Calculated properties

Q: What does r2SCAN+rVV10 give for an O atom (bonded to Mo, and to Co of the surface) of intact adsorbed MoO2Cl2 on Co(0001) (clean surface) (1.19 nm⁻² coverage) (remark: partly dissociated, with a bond stretched by over 18%; at best metastable, as a reacted form is lower)?
A: The r(O-Mo) is 1.75 Å, the bond length between adsorbate O and surface Co is 2.05 Å and the Δz above the uppermost heavy atom of the adsorbate-free surface is 2.2 Å.